Calculated properties

InCdScO₄ [R3m] was studied in hybrid DFT (HSE06), where its calculated minimum direct energy gap equals 2.756 eV.